CaMoO6Sc2 (No. 1)
functional: r2SCAN+U
square root of the per-axis mean-square displacement (MSD) of Ca at 0 K: 0.047 Å
square root of the per-axis mean-square displacement (MSD) of Sc at 0 K: 0.041 Å
square root of the per-axis mean-square displacement (MSD) of Mo at 0 K: 0.032 Å
square root of the per-axis mean-square displacement (MSD) of O at 0 K: 0.055 Å

BaMn2O(PO4)2 (C2)
functional: r2SCAN+U
square root of the per-axis mean-square displacement (MSD) of Ba at 0 K: 0.039 Å
square root of the per-axis mean-square displacement (MSD) of Mn at 0 K: 0.042 Å
square root of the per-axis mean-square displacement (MSD) of P at 0 K: 0.041 Å
square root of the per-axis mean-square displacement (MSD) of O at 0 K: 0.059 Å

As3Cd2SbSn2 (No. 5)
functional: r2SCAN+rVV10
square root of the per-axis mean-square displacement (MSD) of Cd at 0 K: 0.048 Å
square root of the per-axis mean-square displacement (MSD) of Sn at 0 K: 0.040 Å
square root of the per-axis mean-square displacement (MSD) of Sb at 0 K: 0.041 Å
square root of the per-axis mean-square displacement (MSD) of As at 0 K: 0.044 Å

NH4BAsO4F (Cc)
functional: r2SCAN+rVV10
square root of the per-axis mean-square displacement (MSD) of N at 0 K: 0.072 Å
square root of the per-axis mean-square displacement (MSD) of H at 0 K: 0.145 Å
square root of the per-axis mean-square displacement (MSD) of B at 0 K: 0.054 Å
square root of the per-axis mean-square displacement (MSD) of As at 0 K: 0.037 Å
square root of the per-axis mean-square displacement (MSD) of O at 0 K: 0.059 Å
square root of the per-axis mean-square displacement (MSD) of F at 0 K: 0.066 Å

Cr2VS4 (Cm)
functional: r2SCAN
square root of the per-axis mean-square displacement (MSD) of Cr at 0 K: 0.042 Å
square root of the per-axis mean-square displacement (MSD) of V at 0 K: 0.043 Å
square root of the per-axis mean-square displacement (MSD) of S at 0 K: 0.047 Å

AgBiCu2F8 (I422)
functional: r2SCAN
square root of the per-axis mean-square displacement (MSD) of Ag at 0 K: 0.045 Å
square root of the per-axis mean-square displacement (MSD) of Bi at 0 K: 0.032 Å
square root of the per-axis mean-square displacement (MSD) of Cu at 0 K: 0.045 Å
square root of the per-axis mean-square displacement (MSD) of F at 0 K: 0.070 Å

Ga3Rb (No. 119)
functional: r2SCAN
square root of the per-axis mean-square displacement (MSD) of Rb at 0 K: 0.053 Å
square root of the per-axis mean-square displacement (MSD) of Ga at 0 K: 0.047 Å

SbOF3 (P212121)
functional: r2SCAN
square root of the per-axis mean-square displacement (MSD) of Sb at 0 K: 0.033 Å
square root of the per-axis mean-square displacement (MSD) of O at 0 K: 0.060 Å
square root of the per-axis mean-square displacement (MSD) of F at 0 K: 0.066 Å